Computed values

With SCAN+rVV10, we obtain for AgAuScY in P4mm a density of states within about 0.2 eV of the Fermi level of 0.609 states/eV per atom and a mean Fermi velocity of 5.305 10⁵ m/s.

With HSE06, we obtain for Ge₃C in P3m1 a density of states within about 0.2 eV of the Fermi level of 0.106 states/eV per atom.

With PBEsol+D3(BJ), we obtain for Mg2Zn2S3Te in Cmmm (on the lattice of Mg2Cd2S3Te) a density of states within about 0.2 eV of the Fermi level of 0.138 states/eV per atom.

Calculations on AuCaGe in P6₃/mmc with r2SCAN yield a density of states within about 0.2 eV of the Fermi level of 0.674 states/eV per atom, a Drude plasma energy (mean over directions) of 5.123 eV, a Drude plasma energy (in the basal plane) of 5.031 eV, a Drude plasma energy (along c) of 5.303 eV, a resistivity times mean free path, ρλ (mean over directions) of 11.88 10⁻¹⁶ Ω m² and a resistivity times mean free path, ρλ (in the basal plane) of 14.01 10⁻¹⁶ Ω m².

With r2SCAN+rVV10, we obtain for Cu₂Si in Cmcm a density of states within about 0.2 eV of the Fermi level of 0.187 states/eV per atom, a Drude plasma energy (mean over directions) of 5.525 eV, a resistivity times mean free path, ρλ (mean over directions) of 15.23 10⁻¹⁶ Ω m² and an energy relative to the P-62m structure of -9.24 meV/atom.

Calculations on AlCuNb₂ in I4/mmm with r2SCAN yield a density of states within about 0.2 eV of the Fermi level of 0.490 states/eV per atom, a mean Fermi velocity of 5.065 10⁵ m/s, a Drude plasma energy (mean over directions) of 5.350 eV, a Drude plasma energy (in the basal plane) of 6.201 eV, a Drude plasma energy (along c) of 2.994 eV and a resistivity times mean free path, ρλ (mean over directions) of 10.80 10⁻¹⁶ Ω m².

With AM05, we obtain for W₃Ti₂V in P4/mmm a density of states within about 0.2 eV of the Fermi level of 1.381 states/eV per atom.

With SCAN, we obtain for AlGeTe2 in R-3m (on the lattice of InGeTe2) a density of states within about 0.2 eV of the Fermi level of 0.387 states/eV per atom and a mean Fermi velocity of 7.567 10⁵ m/s.

With HISS, we obtain for V₂Nb₄C₃ in P31m a density of states within about 0.2 eV of the Fermi level of 0.244 states/eV per atom.

With HSEsol, we obtain for PdTiSi in P6₃mc a density of states within about 0.2 eV of the Fermi level of 0.264 states/eV per atom.

Calculations on V₂NbC₂ in R-3m with vdW-DF-cx yield a density of states within about 0.2 eV of the Fermi level of 0.515 states/eV per atom.

Calculations on Cu₂PtMn in I4/mmm ([110] axis strained uniaxially by +4.5%) with r2SCAN yield a density of states within about 0.2 eV of the Fermi level of 0.343 states/eV per atom, a mean Fermi velocity of 7.126 10⁵ m/s, a spin polarisation near the Fermi level of -27.86 %, a largest spin moment on one atom of 4.103 μB, an energy relative to the unstrained cell of 12.32 meV/atom and a uniaxial stress, positive in tension of 6.009 GPa.